Simulation summary

Si-I, (N$_{\mathrm{i}}$ + As$_{\mathrm{Si}}$) complex, total magnetic moment 0 μB for q = +2 and 1 μB for q = +1 / DD-r²SCAN (remark: one charge is never the lowest (negative U); the pair isn't bound at some charges; such values missed their lab check) / relaxation energy in charge state +2, from the equilibrium geometry of charge state +1: 0.14 eV / Huang–Rhys factor on the q = +2 potential energy surface, starting from the q = +1 structure: 5.8 / accepting-mode phonon energy ħΩ for charge state +2, along the +2/+1 configuration coordinate: 24 meV / relaxation energy in charge state +1, from the equilibrium geometry of charge state +2: 0.10 eV / Huang–Rhys factor on the q = +1 potential energy surface, starting from the q = +2 structure: 4.0 / accepting-mode phonon energy ħΩ for charge state +1, along the +2/+1 configuration coordinate: 25 meV
HfZrO$_4$ (Pc, #7), (Vac$_{\mathrm{O}}$ + Mg$_{\mathrm{Hf}}$) complex, at an O site coordinated by 2 Hf and 1 Zr (mean distance 2.11 Å), magnetic moment 0 μB in charge state +2 and 1 μB in charge state +1 / r2SCAN meta-GGA (remark: one charge is never the lowest (negative U); from an extrapolated curve; such values missed their lab check) / relaxation energy in charge state +2, from the equilibrium geometry of charge state +1: 2.17 eV / relaxation energy in charge state +1, from the equilibrium geometry of charge state +2: 4.05 eV
4H-SiC, pair made of a C vacancy defect and Si-site vanadium, on the hexagonal C and hexagonal Si sites, net moment 2 μB at charge +1 and 1 μB at charge 0 / r2SCAN meta-GGA (remark: the spin is unsure; such values missed their lab check) / relaxation energy in charge state +1, from the equilibrium geometry of charge state 0: 0.46 eV / Huang–Rhys factor on the q = +1 potential energy surface, starting from the q = 0 structure: 9.9 / accepting-mode phonon energy ħΩ for charge state +1, along the +1/0 configuration coordinate: 41 meV / relaxation energy in charge state 0, from the equilibrium geometry of charge state +1: 0.46 eV / Huang–Rhys factor on the q = 0 potential energy surface, starting from the q = +1 structure: 9.4 / accepting-mode phonon energy ħΩ for charge state 0, along the +1/0 configuration coordinate: 43 meV
alpha-Al$_2$O$_3$, (H$_{\mathrm{i}}$ + C$_{\mathrm{O}}$) complex, total magnetic moment 1 μB for q = 0 and 0 μB for q = -1 / HSE06 hybrid DFT (remark: such values missed their lab check) / relaxation energy in charge state 0, from the equilibrium geometry of charge state -1: 1.48 eV / Huang–Rhys factor on the q = 0 potential energy surface, starting from the q = -1 structure: 19 / accepting-mode phonon energy ħΩ for charge state 0, along the 0/-1 configuration coordinate: 69 meV / relaxation energy in charge state -1, from the equilibrium geometry of charge state 0: 1.65 eV / Huang–Rhys factor on the q = -1 potential energy surface, starting from the q = 0 structure: 21 / accepting-mode phonon energy ħΩ for charge state -1, along the 0/-1 configuration coordinate: 73 meV
α-quartz SiO$_2$ (P3$_2$21, #154), Tc$_{\mathrm{Si}}$ defect, total magnetic moment 2 μB for q = +1 and 1 μB for q = 0 / HSE06 hybrid DFT (remark: the spin is unsure; such values missed their lab check) / relaxation energy in charge state +1, from the equilibrium geometry of charge state 0: 1.19 eV / Huang–Rhys factor on the q = +1 potential energy surface, starting from the q = 0 structure: 32 / accepting-mode phonon energy ħΩ for charge state +1, along the +1/0 configuration coordinate: 30 meV / relaxation energy in charge state 0, from the equilibrium geometry of charge state +1: 1.20 eV / Huang–Rhys factor on the q = 0 potential energy surface, starting from the q = +1 structure: 28 / accepting-mode phonon energy ħΩ for charge state 0, along the +1/0 configuration coordinate: 34 meV